Calculated properties

crystal & symmetry & theory & remark & theoretical band gap [eV] \\
\hline
Rb2TlCuF6 & Fm-3m & HSE06 & - & 0.8 \\
Ag8Te3Se & P1 & HSE06 & - & 0.6 \\
monoclinic Mg$_2$In$_5$ & #15 & r²SCAN & - & 0.0 \\
monoclinic Cs$_2$Na$_2$P$_2$S$_6$ & #12 & HSE06 & - & 3.4 \\
ScTiIn & Cmcm & r²SCAN & - & 0.0 \\
Ag2NiMn2S6 & C2/m & HSE06 & - & 1.1 \\
SrIr2P2 & P3221 & HSE06 & - & 0.6 \\
Ti2O(PO4)2·H2O & P21 & HSE06 & - & 4.7 \\
triclinic C13H7CdNO5 & P-1, no. 2 & HSE06 & - & 4.0 \\
monoclinic Ba$_6$Ga$_3$O & #4 & r²SCAN & - & 0.0 \\
hexagonal RbCdAs & #194 & HSE06 & - & 0.5 \\
monoclinic Rb$_3$Sm$_2$TmTe$_6$ & #12 & HSE06 & 4f levels left out & 1.9 \\